Computed values

Crystal, Space group, System, Method, Remark, Result
"O vacancy near the SiO2/Si0.75Ge0.25(001) interface, Si0.75Ge0.25 coherently strained to Si", -, "5.7 Å into the amorphous SiO2 from interface 1, total charge 0, reaction: Si-Si + H2O → Si-OH + H-Si", HISS, one path at one site in one model; not checked against measurements, energy of the initial state relative to the neutral site alone and H2O in the gas -0.23 eV; energy of the transition state relative to the neutral site alone and H2O in the gas 0.96 eV; energy of the final state relative to the neutral site alone and H2O in the gas -2.43 eV
TiCl4, #14, -, rev-vdW-DF2, has imaginary modes, shortest Cl-Ti distance 2.180 Å
the gas-phase reaction TaBr5 + H2O → TaBr4(OH) + HBr, -, -, transition-state theory on ωB97M-V//PBE0-D3(BJ), not checked against measurements; the barrier from the reactants' complex may be much higher, log10 of the rate per molecule in s⁻¹ under 100 Pa of the co-reactant (200 °C) 1.4; log10 of the rate per molecule in s⁻¹ under 100 Pa of the co-reactant (300 °C) 1.7; log10 of the rate per molecule in s⁻¹ under 100 Pa of the co-reactant (400 °C) 1.8
beta-Si3N4, -, "tantalum in an interstitial position (Ta_{i}), charge +3, spin 1, about S6 symmetry, nucleus: Si with 4 N at 1.71 to 1.80 Å, 3.48 Å from the atom with the most spin, mean of 6 alike", DD-PBE0 on HSE06 geometries, the isotropic part lacks core polarization, isotropic ²⁹Si hyperfine coupling a -7.93 MHz; axial ²⁹Si hyperfine coupling b (A∥ = a + 2b) -0.62 MHz